According to HSE06 ΔSCF on r2SCAN geometries, Cl on the O site paired with N on the O site (Cl_O–N_O) in α-aluminum oxide (R-3c) (charge 0, atom: Cl with 4 Al at 2.10 to 2.28 Å, 1 N at 2.67 Å and 5 O at 2.69 to 2.73 Å, part of the defect) (remark: such values missed their lab check, which had only other elements) has a Cl 2p core-level shift with respect to Cl_O in the +1 charge state of -0.70 eV.
At the PBEsol ΔSCF on r2SCAN geometries level, C on Si's site next to Cl on C's site in 4H-SiC (P63mc) (4H polytype, charge +1, on the C site with 4 Si at 1.88 to 1.90 Å and the Si site with 4 C at 1.88 to 1.89 Å, atom: Cl with 3 Si at 2.24 Å and 1 C at 2.65 Å, part of the defect) (remark: such values missed their lab check, which had only other elements) shows a Cl 2p core-level shift with respect to Cl_C in the +3 charge state of -1.25 eV.